## ScTiN2 (space group P4/mmm)
r²SCAN, from the optical spectrum results
intraband plasma energy ħω_p: 5.91 eV

## joséite-B (Bi4STe2)
vdW-DF-cx results
D_calc: 8.39 g/cc
energy relative to competing phases: 12 meV atom⁻¹
N(E_F): 0.02 per eV per atom
experiment: density 8.39 g/cm³ (joséite-B, calculated from measured cell, X-ray cell)

## O2RbSc (space group P6_3/mmc)
r2SCAN meta-GGA results
remark: without LO-TO splitting
ω_max(Γ): 601 cm^-1

## Ba2MgO6Te (space group Fm-3m)
r²SCAN+rVV10 results
net magnetization: 0.00 Bohr magnetons per atom

## caesium tin bromide (CsSnBr3) (space group P4/mbm)
r²SCAN+rVV10 results
net magnetization: 0.00 Bohr magnetons per atom

## LaSbSe (space group P4/nmm)
rev-vdW-DF2 results
calculated energy gap: 0.00 eV

## P2SiW3 (space group P-62m)
phonons alone in r²SCAN, at 300 K results
electron mean free path λ at 300 K (r2SCAN): 7.4 nm

## ordered Sn0.5Ge0.5I2 (space group P2_1), temperature: 300, doping: 20
r²SCAN's bands with HSE06+D3's correction to the gap (with spin-orbit coupling) results
calculated CBM − VBM energy difference with spin-orbit interaction (negative for overlap): 1.53 eV

## SrTa2Cl12 (space group I-42d)
r²SCAN+rVV10, under hydrostatic pressure results
bulk modulus under hydrostatic pressure: 13 GPa

## MoNTa (space group P4/nmm)
optB86b-vdW results
ΔE_f: -0.90 eV atom⁻¹

## LiLa3O2N2 (space group Cm)
r2SCAN meta-GGA results
ΔE_f: -2.21 eV atom⁻¹

## Hf2S6Ti (space group P-31m)
HSE06 hybrid DFT results
calculated energy gap: 1.39 eV